DFT results

Calculations on trigonal Al3WTi2 (P-3m1) with DFT (LDA) yield a D(E) averaged from about 0.2 eV below to about 0.2 eV above E_F of 0.342 states/eV per atom.
Calculations on tetragonal CuSc2Mg2 (I4/mmm) (-1.5% uniaxial strain along [100], other dimensions held) with HSE03 yield a D(E) averaged from about 0.2 eV below to about 0.2 eV above E_F of 0.478 states/eV per atom.
With HISS+SOC, we obtain for trigonal Mo2Ti3Nb4 (P-3m1) a D(E) averaged from about 0.2 eV below to about 0.2 eV above E_F of 0.980 states/eV per atom.
With DFT-HSE06, we obtain for trigonal Nb2CN (P3m1) a D(E) averaged from about 0.2 eV below to about 0.2 eV above E_F of 0.505 states/eV per atom.
With MS2, we obtain for tetragonal Ag2PdCa3 (P4/mmm) (remark: doubtful) a D(E) averaged from about 0.2 eV below to about 0.2 eV above E_F of 0.500 states/eV per atom.
Calculations on orthorhombic AlPtMo5Nb (Pmm2) with DFT-r2SCAN yield a D(E) averaged from about 0.2 eV below to about 0.2 eV above E_F of 0.850 states/eV per atom.
Calculations on La2AlCd (P4/mmm) (on the lattice of La2InCd) with PBEsol+SOC yield a D(E) averaged from about 0.2 eV below to about 0.2 eV above E_F of 0.953 states/eV per atom and an average Fermi velocity of 2.453 10⁵ m/s.
Calculations on hexagonal Au3Mo (P63/mmc) with DFT-PBEsol yield a D(E) averaged from about 0.2 eV below to about 0.2 eV above E_F of 1.017 states/eV per atom, a Hill shear modulus of 49.50 GPa, a VRH Young's modulus of 137.1 GPa, a single-crystal elastic constant C11 of 237.8 GPa, a single-crystal elastic constant C12 of 186.2 GPa and a single-crystal elastic constant C13 of 146.0 GPa.